{"compound": "Al2O3 on InGaZn4O7 (both amorphous)", "system": "model's 4 In atoms bonded to five O in the amorphous InGaZn4O7 in a stack", "method": "PBEsol on HSE06 geometries", "remark": "atoms' shifts narrowly missed their lab check; one small model of the interface", "mean initial-state In 3d binding energy shift relative to the average in the amorphous InGaZn4O7 interior [eV]": 0.20, "lowest initial-state contribution to the indium 3d chemical shift from the mean peak position inside the amorphous InGaZn4O7 [eV]": -0.04, "highest initial-state In 3d CLS from the average line in the interior of the amorphous InGaZn4O7 [eV]": 0.38}
{"compound": "bixbyite-In2O3(001)/a-Al2O3 heterostructure", "system": "model's 46 In atoms bonded to six O in the bixbyite In2O3 in a stack", "method": "PBEsol on HSE06 geometries", "remark": "atoms' shifts narrowly missed their lab check; one small model of the interface", "mean initial-state In 3d binding-energy shift (relative to the mean line inside the bixbyite In2O3) [eV]": 0.03, "lowest initial-state In 3d binding-energy shift (relative to the mean line inside the bixbyite In2O3) [eV]": -0.21, "highest initial-state In 3d binding-energy shift (relative to the mean line inside the bixbyite In2O3) [eV]": 0.59}
{"compound": "HfO2 on InGa3Zn2O8 (both amorphous)", "system": "model's 2 In atoms bonded to seven O in the amorphous InGa3Zn2O8 in a stack", "method": "PBEsol on HSE06 geometries", "remark": "atoms' shifts narrowly missed their lab check; one small model of the interface", "mean initial-state In 3d binding energy shift relative to the average in the amorphous InGa3Zn2O8 interior [eV]": 0.12, "lowest initial-state contribution to the indium 3d chemical shift from the mean peak position inside the amorphous InGa3Zn2O8 [eV]": 0.08, "highest initial-state In 3d CLS from the average line in the interior of the amorphous InGa3Zn2O8 [eV]": 0.17}
{"compound": "Al2O3 on In-terminated InP(001)", "system": "model's 11 In atoms bonded to two O and two P in the InP in a stack", "method": "PBEsol on HSE06 geometries", "remark": "atoms' shifts narrowly missed their lab check; one small model of the interface", "mean initial-state ΔBE(In 3d) relative to the InP interior average [eV]": -0.28, "minimum indium 3d binding energy shift excluding final-state effects, measured from the average line inside the InP [eV]": -0.96, "highest initial-state In 3d binding-energy shift ΔEB, measured from the mean peak position inside the InP [eV]": -0.01}
{"compound": "pseudomorphic In0.5Al0.5As on In0.5Ga0.5As(001)", "system": "model's 24 In atoms bonded to four As in the In0.5Ga0.5As in a stack", "method": "PBEsol on HSE06 geometries", "remark": "atoms' shifts narrowly missed their lab check; one small model of the interface; the alloy is an ordered stand-in", "mean initial-state ΔBE(In 3d) relative to the In0.5Ga0.5As interior average [eV]": 0.00, "minimum indium 3d binding energy shift excluding final-state effects, measured from the average line inside the In0.5Ga0.5As [eV]": 0.00, "highest initial-state In 3d binding-energy shift ΔEB, measured from the mean peak position inside the In0.5Ga0.5As [eV]": 0.01}
{"compound": "HfO2 on InGaZn4O7 (both amorphous)", "system": "model's 6 In atoms bonded to five O in the amorphous InGaZn4O7 in a stack", "method": "PBEsol on HSE06 geometries", "remark": "atoms' shifts narrowly missed their lab check; one small model of the interface", "mean initial-state In 3d binding energy shift relative to the average in the amorphous InGaZn4O7 interior [eV]": 0.01, "lowest initial-state contribution to the indium 3d chemical shift from the mean peak position inside the amorphous InGaZn4O7 [eV]": -0.22, "highest initial-state In 3d CLS from the average line in the interior of the amorphous InGaZn4O7 [eV]": 0.21}
{"compound": "HfO2 on InGaZnO4 (both amorphous)", "system": "model's 8 In atoms bonded to five O in the amorphous InGaZnO4 in a stack", "method": "PBEsol on HSE06 geometries", "remark": "atoms' shifts narrowly missed their lab check; one small model of the interface", "mean initial-state In 3d binding energy shift relative to the average in the amorphous InGaZnO4 interior [eV]": 0.10, "lowest initial-state contribution to the indium 3d chemical shift from the mean peak position inside the amorphous InGaZnO4 [eV]": -0.26, "highest initial-state In 3d CLS from the average line in the interior of the amorphous InGaZnO4 [eV]": 0.30}
{"compound": "SiO2 on InGaZnO4 (both amorphous)", "system": "model's 2 In atoms bonded to four O in the amorphous InGaZnO4 in a stack", "method": "PBEsol on HSE06 geometries", "remark": "atoms' shifts narrowly missed their lab check; one small model of the interface", "mean initial-state In 3d binding energy shift relative to the average in the amorphous InGaZnO4 interior [eV]": 0.30, "lowest initial-state contribution to the indium 3d chemical shift from the mean peak position inside the amorphous InGaZnO4 [eV]": 0.18, "highest initial-state In 3d CLS from the average line in the interior of the amorphous InGaZnO4 [eV]": 0.41}